{"formula": "amorphous InGaZnO4", "case": "nearest metal to an H on metal at interstitial H (charge -1)", "xc": "r2SCAN ΔSCF", "remark": "not checked against measurements; a learned potential made the glass; without the cell's charged background, about 0.2 eV higher per unit of positive charge; some sites aren't minima in HSE06; some sites include a lasting rearrangement of the glass; most sites probably have a lower form", "core-level Ga 2p binding-energy shift (relative to its element's mean in the defect-free film, mean over 17 sites where that is Ga) [eV]": -0.18, "core-level Ga 2p binding-energy shift (relative to its element's mean in the defect-free film, lowest of 17 sites where that is Ga) [eV]": -0.47, "core-level Ga 2p binding-energy shift (relative to its element's mean in the defect-free film, highest of 17 sites where that is Ga) [eV]": 0.47, "core-level Ga 2p binding-energy shift (relative to its element's mean in the defect-free film, mean over the 8 sites where it's bonded to 3 O and 1 H) [eV]": -0.07, "core-level Ga 2p binding-energy shift (relative to its element's mean in the defect-free film, mean over the 7 sites where it's bonded to 4 O and 1 H) [eV]": -0.24}
{"formula": "Bi/Co(0001) (single adatom)", "xc": "transition-state theory on RPBE", "remark": "the same calculation in r2SCAN+rVV10 missed its lab check on barriers; only a scale, as the barrier is under 3 kT", "rate per path of hopping in the easiest direction (25 °C) [s⁻¹]": 2.7e+11, "rate per path of hopping in the easiest direction (100 °C) [s⁻¹]": 3.3e+11, "rate per path of hopping in the easiest direction (250 °C) [s⁻¹]": 4.1e+11, "rate per path of hopping in the easiest direction (400 °C) [s⁻¹]": 4.7e+11}